Computed values

La2PtCu5 (Cmcm) was studied in r2SCAN, where its unscreened intraband plasma energy equals 3.48 eV, its lowest bare plasma energy over all polarisations equals 2.39 eV, its lowest plasmon excitation energy equals 11.82 eV, its localized surface plasmon resonance quality factor −ε1/ε2 at 633 nm equals 0.42, its percentage of solar radiation absorbed by an opaque slab equals 38 % and its visible transmittance T_vis at a film thickness of 10 nm equals 34 %.

Within r2SCAN, Zr3Cu4Zn4 (Immm) is found to have an unscreened intraband plasma energy of 4.32 eV, a lowest bare plasma energy over all polarisations of 2.47 eV, a lowest plasmon excitation energy of 14.47 eV, a localized surface plasmon resonance quality factor −ε1/ε2 at 633 nm of 0.48, a percentage of solar radiation absorbed by an opaque slab of 37 % and a visible transmittance T_vis at a film thickness of 10 nm of 28 %.

Within r2SCAN, NdNi2Sb2 (I4/mmm) is found to have an unscreened intraband plasma energy of 4.37 eV, a lowest bare plasma energy over all polarisations of 4.16 eV, a lowest plasmon excitation energy of 15.45 eV, a localized surface plasmon resonance quality factor −ε1/ε2 at 633 nm of 0.02, a percentage of solar radiation absorbed by an opaque slab of 46 % and a visible transmittance T_vis at a film thickness of 10 nm of 31 %.

Within r2SCAN, CaNbRh2 (P4/mmm) is found to have an unscreened intraband plasma energy of 3.98 eV, a lowest bare plasma energy over all polarisations of 3.28 eV, a lowest plasmon excitation energy of 10.85 eV, a percentage of solar radiation absorbed by an opaque slab of 46 %, a visible transmittance T_vis at a film thickness of 10 nm of 19 % and a spectral width of the hyperbolic regime of 0.00 eV.

Within r2SCAN, ScHf5Ir6 (Immm) is found to have an unscreened intraband plasma energy of 4.37 eV, a lowest bare plasma energy over all polarisations of 3.65 eV, a lowest plasmon excitation energy of 18.61 eV, a percentage of solar radiation absorbed by an opaque slab of 44 %, a visible transmittance T_vis at a film thickness of 10 nm of 23 % and a spectral width of the hyperbolic regime of 0.00 eV.

Nb2Ni3Zn (Fmmm) was studied in r2SCAN, where its unscreened intraband plasma energy equals 4.75 eV, its lowest bare plasma energy over all polarisations equals 3.92 eV, its lowest plasmon excitation energy equals 15.77 eV, its percentage of solar radiation absorbed by an opaque slab equals 37 %, its visible transmittance T_vis at a film thickness of 10 nm equals 13 % and its spectral width of the hyperbolic regime equals 0.00 eV.

ScCr2Al4 (I4/mmm) was studied in r2SCAN, where its unscreened intraband plasma energy equals 2.70 eV, its lowest bare plasma energy over all polarisations equals 1.36 eV, its lowest plasmon excitation energy equals 16.02 eV, its percentage of solar radiation absorbed by an opaque slab equals 48 %, its visible transmittance T_vis at a film thickness of 10 nm equals 21 % and its spectral width of the hyperbolic regime equals 0.07 eV.

La2Pd3AlSi4 (P-4m2) was studied in r2SCAN, where its unscreened intraband plasma energy equals 4.45 eV, its lowest bare plasma energy over all polarisations equals 2.45 eV, its lowest plasmon excitation energy equals 15.19 eV, its percentage of solar radiation absorbed by an opaque slab equals 46 %, its visible transmittance T_vis at a film thickness of 10 nm equals 28 % and its spectral width of the hyperbolic regime equals 0.00 eV.

LaAu2GaSi (P4/nmm) was studied in r2SCAN, where its unscreened intraband plasma energy equals 5.18 eV, its lowest bare plasma energy over all polarisations equals 4.66 eV, its lowest plasmon excitation energy equals 13.15 eV, its percentage of solar radiation absorbed by an opaque slab equals 42 %, its visible transmittance T_vis at a film thickness of 10 nm equals 26 % and its spectral width of the hyperbolic regime equals 0.00 eV.

MgMnGa2 (P4/mmm) was studied in r2SCAN, where its unscreened intraband plasma energy equals 5.40 eV, its lowest bare plasma energy over all polarisations equals 4.32 eV, its lowest plasmon excitation energy equals 14.36 eV, its localized surface plasmon resonance quality factor −ε1/ε2 at 633 nm equals 0.27, its percentage of solar radiation absorbed by an opaque slab equals 33 % and its visible transmittance T_vis at a film thickness of 10 nm equals 17 %.

Within r2SCAN, LaMgCu2 (R-3m) is found to have an unscreened intraband plasma energy of 4.89 eV, a lowest bare plasma energy over all polarisations of 3.18 eV, a lowest plasmon excitation energy of 11.64 eV, a localized surface plasmon resonance quality factor −ε1/ε2 at 633 nm of 0.40, a percentage of solar radiation absorbed by an opaque slab of 38 % and a visible transmittance T_vis at a film thickness of 10 nm of 33 %.

Within r2SCAN, Pd9AgBi2 (P4/mmm) is found to have an unscreened intraband plasma energy of 2.78 eV, a lowest bare plasma energy over all polarisations of 2.70 eV, a localized surface plasmon resonance quality factor −ε1/ε2 at 633 nm of 0.28, a percentage of solar radiation absorbed by an opaque slab of 34 %, a visible transmittance T_vis at a film thickness of 10 nm of 16 % and a spectral width of the hyperbolic regime of 0.00 eV.